Crystal  Case  Functional  Remark  Result
N₂H₄ on the bare p(2×2)-reconstructed Ge(100) surface with buckled dimers  non-dissociative adsorption, θ = 0.78 nm⁻²  rev-vdW-DF2//r2SCAN+rVV10  the same calculation in r2SCAN+rVV10 missed its lab check  binding energy to the surface (negative if bound) -1.18 eV
cyclo[CH(SiCl₃)CHCHCHCH] adsorbate on Ni-terminated Ni₂Si(100) in the δ phase (setting with b < a < c)  -  rev-vdW-DF2  this method missed its lab check  ΔE_ads (negative for stable adsorption) -2.21 eV; formation energy ΔEf with respect to gaseous HCl, SiH₄, CH₄ and H₂ 1.23 eV
WF₆ on an unsupported h-BN monolayer  non-dissociative adsorption, θ = 0.74 nm⁻²  rev-vdW-DF2//r2SCAN+rVV10  not checked against measurements  binding energy to the surface (negative if bound) -0.22 eV
AlMe3 adsorbed on GaN(10-10), with one F on each top Ga and one H on each top N  non-dissociative adsorption, θ = 1.01 nm⁻²  rev-vdW-DF2//r2SCAN+rVV10  not checked against measurements; counts from the monomer, though the vapour can be largely dimers; at best metastable, as a reacted form is lower in r2SCAN+rVV10  binding energy to the surface (negative if bound) -0.89 eV